1. amorphous SiO2 slab bearing 4.1 OH per square nanometer of surface, band of the Hf-O stretch of OH bonded to Hf (one mode per cell) at the reacting site after the step (O)2Hf(NEtMe)2* + H2O → (O)2Hf(NEtMe)(OH)* + HNEtMe (earlier: Hf(NEtMe)4 binds at O-H and loses NEtMe as HNEtMe, then the grafted group loses NEtMe as HNEtMe to another O-H), cell covering 1.5 square nanometres: r2SCAN+rVV10 (remark: such values missed their lab check in r2SCAN+rVV10; one small patch, and a learned potential made the glass; the product may have lower forms; less sure, as it couples to atoms that were held) harmonic wavenumber 690 cm-1, harmonic wavenumber with D in place of H 664 cm-1